Q: What does r2SCAN with spin–orbit coupling + Boltzmann transport with a constant relaxation time give for ZrCuSn intermetallic in No. 62 (r²SCAN geometry, b < a < c setting) (remark: the same calculation in r2SCAN missed its lab check on Hall coefficients for a constant mean free path; so anisotropic that a polycrystal's value can lie far from the mean)?
A: The ordinary weak-field Hall coefficient at 295 K (negative if electron-like) (field along a) is 16.7 ×10⁻¹⁰ m³/C, the ordinary weak-field Hall coefficient at 295 K (negative if electron-like) (field along b) is 3.50 ×10⁻¹⁰ m³/C, the ordinary weak-field Hall coefficient at 295 K (negative if electron-like) (field along c) is -1.32 ×10⁻¹⁰ m³/C and the ordinary weak-field Hall coefficient at 295 K (negative if electron-like) (averaged over directions) is 6.28 ×10⁻¹⁰ m³/C.